Computed values

r²SCAN+rVV10 gives the reaction OH* + tBuOH → OtBu* + H2O (surface group's replacement) on hydroxylated (010) surface of β-Ga2O3 with terminal and bridging OH densities of 5.8 and 5.8 nm⁻², respectively (1.37 nm² cell) a Ga-O internuclear distance across the new bond in the optimized product structure of 1.85 Å.